Relaxed structures from a DFT study of ZrF3 adsorbed on Al-terminated D023-ZrAl3(110)

They can include metastable forms and reference structures, such as a clean host or a free molecule. Learned potentials proposed many of the starting structures, and made any amorphous part.

A slab (Al66F3Zr19), relaxed in rev-vdW-DF2 with the first 48 atoms held:
88
Lattice="12.1265 0 0 -0.2084 12.1247 0 0 0 25" pbc="T T F"
Al 6.063 0 6
Al 0.993 1.01 6
Al 8.05 2.021 6
Al 2.979 3.031 6
Al 10.036 4.042 6
Al 4.966 5.052 6
Al -0.104 6.062 6
Al 6.952 7.073 6
Al 1.882 8.083 6
Al 8.938 9.094 6
Al 3.869 10.104 6
Al 10.925 11.114 6
Al 3.529 0.505 7.417
Zr 10.662 1.439 7.417
Zr 5.437 2.602 7.417
Al 0.444 3.537 7.417
Al 7.502 4.546 7.417
Zr 2.508 5.481 7.417
Zr 9.41 6.644 7.417
Al 4.416 7.579 7.417
Al 11.474 8.588 7.417
Zr 6.481 9.523 7.417
Zr 1.256 10.685 7.417
Al 8.389 11.62 7.417
Al 6.063 0 8.834
Al 0.993 1.01 8.834
Al 8.05 2.021 8.834
Al 2.979 3.031 8.834
Al 10.036 4.042 8.834
Al 4.966 5.052 8.834
Al -0.104 6.062 8.834
Al 6.952 7.073 8.834
Al 1.882 8.083 8.834
Al 8.938 9.094 8.834
Al 3.869 10.104 8.834
Al 10.925 11.114 8.834
Zr 3.451 0.581 10.25
Al 10.584 1.516 10.25
Al 5.515 2.525 10.25
Zr 0.522 3.46 10.25
Zr 7.423 4.623 10.25
Al 2.43 5.558 10.25
Al 9.488 6.567 10.25
Zr 4.495 7.502 10.25
Zr 11.396 8.665 10.25
Al 6.403 9.599 10.25
Al 1.334 10.608 10.25
Zr 8.467 11.543 10.25
Al 6.069 0 11.585
Al 8.054 2.019 11.584
Al 10.035 4.036 11.573
Al 12.015 6.052 11.647
Al 1.884 8.081 11.61
Al 3.869 10.106 11.566
Al 1.009 1.019 11.713
Al 2.964 3.025 11.719
Al 4.975 5.069 11.722
Al 6.943 7.059 11.711
Al 8.945 9.098 11.693
Al 10.921 11.101 11.728
Zr 5.449 2.59 13.041
Zr 2.492 5.496 13.048
Zr 9.412 6.633 13.038
Zr 10.669 1.432 13.056
Al 11.455 8.614 13.142
Zr 6.512 9.517 13.072
Zr 1.283 10.674 13.051
Al 3.465 0.581 13.426
Al 0.483 3.509 13.406
Al 7.441 4.596 13.407
Al 4.472 7.521 13.422
Al 8.501 11.525 13.472
Al 6.081 0.003 14.232
Al 8.054 2.007 14.235
Al 10.033 4.034 14.222
Al 3.906 10.131 14.2
Al 11.993 6.091 14.364
Al 1.929 8.089 14.369
Al 0.998 1.046 14.53
Al 2.962 3.041 14.526
Al 4.969 5.053 14.524
Al 6.919 7.034 14.514
Al 8.92 9.055 14.649
Al 10.99 11.118 14.64
Zr 11.542 8.68 16.037
F 1.547 8.387 16.142
F 9.433 8.564 16.36
F 11.689 9.037 17.92

A slab (Al66F3Zr19), relaxed in rev-vdW-DF2 with the first 48 atoms held:
88
Lattice="12.1265 0 0 -0.2084 12.1247 0 0 0 25" pbc="T T F"
Al 6.063 0 6
Al 0.993 1.01 6
Al 8.05 2.021 6
Al 2.979 3.031 6
Al 10.036 4.042 6
Al 4.966 5.052 6
Al -0.104 6.062 6
Al 6.952 7.073 6
Al 1.882 8.083 6
Al 8.938 9.094 6
Al 3.869 10.104 6
Al 10.925 11.114 6
Al 3.529 0.505 7.417
Zr 10.662 1.439 7.417
Zr 5.437 2.602 7.417
Al 0.444 3.537 7.417
Al 7.502 4.546 7.417
Zr 2.508 5.481 7.417
Zr 9.41 6.644 7.417
Al 4.416 7.579 7.417
Al 11.474 8.588 7.417
Zr 6.481 9.523 7.417
Zr 1.256 10.685 7.417
Al 8.389 11.62 7.417
Al 6.063 0 8.834
Al 0.993 1.01 8.834
Al 8.05 2.021 8.834
Al 2.979 3.031 8.834
Al 10.036 4.042 8.834
Al 4.966 5.052 8.834
Al -0.104 6.062 8.834
Al 6.952 7.073 8.834
Al 1.882 8.083 8.834
Al 8.938 9.094 8.834
Al 3.869 10.104 8.834
Al 10.925 11.114 8.834
Zr 3.451 0.581 10.25
Al 10.584 1.516 10.25
Al 5.515 2.525 10.25
Zr 0.522 3.46 10.25
Zr 7.423 4.623 10.25
Al 2.43 5.558 10.25
Al 9.488 6.567 10.25
Zr 4.495 7.502 10.25
Zr 11.396 8.665 10.25
Al 6.403 9.599 10.25
Al 1.334 10.608 10.25
Zr 8.467 11.543 10.25
Al 8.042 2.011 11.647
Al 10.037 4.039 11.61
Al -0.103 6.064 11.566
Al 1.887 8.083 11.585
Al 3.873 10.102 11.584
Al 5.854 12.119 11.573
Al 1.003 1.027 11.722
Al 2.97 3.018 11.711
Al 4.972 5.057 11.694
Al 6.949 7.06 11.728
Al 8.954 9.102 11.713
Al 10.909 11.108 11.719
Zr 10.646 1.454 13.048
Zr 5.439 2.591 13.037
Zr 1.269 10.673 13.041
Al 7.483 4.572 13.142
Zr 2.54 5.476 13.071
Zr 9.438 6.633 13.051
Zr 6.488 9.515 13.056
Al 3.468 0.555 13.408
Al 0.499 3.48 13.423
Al 11.411 8.664 13.426
Al 8.428 11.593 13.406
Al 4.529 7.483 13.472
Al -0.065 6.09 14.2
Al 1.9 8.086 14.232
Al 3.873 10.09 14.235
Al 5.852 12.118 14.222
Al 8.021 2.05 14.364
Al 10.083 4.047 14.37
Al 0.997 1.012 14.524
Al 2.947 2.993 14.515
Al 8.944 9.13 14.529
Al 10.907 11.124 14.526
Al 7.018 7.077 14.639
Al 4.947 5.014 14.651
Zr 7.571 4.642 16.037
F 9.701 4.344 16.143
F 5.462 4.521 16.362
F 7.718 5.013 17.917

A slab (Al66F3Zr19), relaxed in rev-vdW-DF2 with the first 48 atoms held:
88
Lattice="12.1265 0 0 -0.2084 12.1247 0 0 0 25" pbc="T T F"
Al 6.063 0 6
Al 0.993 1.01 6
Al 8.05 2.021 6
Al 2.979 3.031 6
Al 10.036 4.042 6
Al 4.966 5.052 6
Al -0.104 6.062 6
Al 6.952 7.073 6
Al 1.882 8.083 6
Al 8.938 9.094 6
Al 3.869 10.104 6
Al 10.925 11.114 6
Al 3.529 0.505 7.417
Zr 10.662 1.439 7.417
Zr 5.437 2.602 7.417
Al 0.444 3.537 7.417
Al 7.502 4.546 7.417
Zr 2.508 5.481 7.417
Zr 9.41 6.644 7.417
Al 4.416 7.579 7.417
Al 11.474 8.588 7.417
Zr 6.481 9.523 7.417
Zr 1.256 10.685 7.417
Al 8.389 11.62 7.417
Al 6.063 0 8.834
Al 0.993 1.01 8.834
Al 8.05 2.021 8.834
Al 2.979 3.031 8.834
Al 10.036 4.042 8.834
Al 4.966 5.052 8.834
Al -0.104 6.062 8.834
Al 6.952 7.073 8.834
Al 1.882 8.083 8.834
Al 8.938 9.094 8.834
Al 3.869 10.104 8.834
Al 10.925 11.114 8.834
Zr 3.451 0.581 10.25
Al 10.584 1.516 10.25
Al 5.515 2.525 10.25
Zr 0.522 3.46 10.25
Zr 7.423 4.623 10.25
Al 2.43 5.558 10.25
Al 9.488 6.567 10.25
Zr 4.495 7.502 10.25
Zr 11.396 8.665 10.25
Al 6.403 9.599 10.25
Al 1.334 10.608 10.25
Zr 8.467 11.543 10.25
Al 6.058 0.01 11.608
Al 8.051 2.026 11.57
Al 10.038 4.048 11.581
Al 12.019 6.059 11.582
Al 1.89 8.076 11.567
Al 3.864 10.109 11.593
Al 1.018 1.024 11.722
Al 2.97 3.01 11.726
Al 4.975 5.054 11.705
Al 8.954 9.102 11.708
Al 10.924 11.113 11.696
Al 6.925 7.042 11.755
Zr 10.666 1.463 13.037
Zr 2.497 5.476 13.043
Zr 6.458 9.556 13.039
Zr 5.458 2.59 13.058
Zr 9.413 6.646 13.056
Zr 1.27 10.66 13.052
Al 4.468 7.512 13.339
Al 8.465 11.576 13.349
Al 3.525 0.507 13.433
Al 0.52 3.465 13.425
Al 7.435 4.62 13.36
Al 11.391 8.659 13.44
Al 8.085 2.065 14.209
Al 10.04 4.059 14.233
Al 12.012 6.053 14.233
Al 1.836 8.043 14.204
Al 3.775 10.026 14.341
Al 6.132 0.084 14.378
Al 1.027 1.01 14.543
Al 2.987 2.996 14.547
Al 4.969 5.064 14.529
Al 10.941 11.141 14.488
Al 6.955 7.016 14.61
Al 8.927 9.091 14.622
Zr 6.291 9.649 15.9
F 4.221 9.715 16.187
F 6.149 11.756 16.206
F 8.325 9.522 16.402

A slab (Al66F3Zr19), relaxed in rev-vdW-DF2 with the first 48 atoms held:
88
Lattice="12.1265 0 0 -0.2084 12.1247 0 0 0 25" pbc="T T F"
Al 6.063 0 6
Al 0.993 1.01 6
Al 8.05 2.021 6
Al 2.979 3.031 6
Al 10.036 4.042 6
Al 4.966 5.052 6
Al -0.104 6.062 6
Al 6.952 7.073 6
Al 1.882 8.083 6
Al 8.938 9.094 6
Al 3.869 10.104 6
Al 10.925 11.114 6
Al 3.529 0.505 7.417
Zr 10.662 1.439 7.417
Zr 5.437 2.602 7.417
Al 0.444 3.537 7.417
Al 7.502 4.546 7.417
Zr 2.508 5.481 7.417
Zr 9.41 6.644 7.417
Al 4.416 7.579 7.417
Al 11.474 8.588 7.417
Zr 6.481 9.523 7.417
Zr 1.256 10.685 7.417
Al 8.389 11.62 7.417
Al 6.063 0 8.834
Al 0.993 1.01 8.834
Al 8.05 2.021 8.834
Al 2.979 3.031 8.834
Al 10.036 4.042 8.834
Al 4.966 5.052 8.834
Al -0.104 6.062 8.834
Al 6.952 7.073 8.834
Al 1.882 8.083 8.834
Al 8.938 9.094 8.834
Al 3.869 10.104 8.834
Al 10.925 11.114 8.834
Zr 3.451 0.581 10.25
Al 10.584 1.516 10.25
Al 5.515 2.525 10.25
Zr 0.522 3.46 10.25
Zr 7.423 4.623 10.25
Al 2.43 5.558 10.25
Al 9.488 6.567 10.25
Zr 4.495 7.502 10.25
Zr 11.396 8.665 10.25
Al 6.403 9.599 10.25
Al 1.334 10.608 10.25
Zr 8.467 11.543 10.25
Al 6.066 0.005 11.584
Al 8.046 2.018 11.583
Al 10.042 4.039 11.575
Al -0.103 6.066 11.609
Al 1.889 8.085 11.615
Al 3.87 10.111 11.575
Al 1 1.018 11.71
Al 2.957 3.005 11.735
Al 4.986 5.062 11.703
Al 6.956 7.071 11.697
Al 8.963 9.106 11.723
Al 10.912 11.098 11.723
Zr 10.647 1.439 13.043
Zr 2.508 5.499 13.011
Zr 6.476 9.541 13.043
Zr 1.266 10.684 13.047
Zr 5.432 2.606 13.054
Zr 9.433 6.621 13.057
Al 0.48 3.5 13.331
Al 3.451 0.591 13.423
Al 4.502 7.506 13.39
Al 11.44 8.612 13.424
Al 8.455 11.552 13.422
Al 7.412 4.622 13.451
Al 6.056 0.016 14.235
Al 8.035 2.017 14.235
Al 9.999 4.012 14.217
Al 3.882 10.125 14.227
Al 1.903 8.16 14.297
Al 11.978 6.007 14.387
Al 0.988 1.043 14.531
Al 6.982 7.102 14.489
Al 8.965 9.1 14.544
Al 10.922 11.09 14.542
Al 2.937 3.045 14.579
Al 4.944 5.021 14.633
Zr 2.412 5.927 16.067
F 0.343 5.705 16.223
F 4.471 5.356 16.387
F 2.684 7.083 17.587
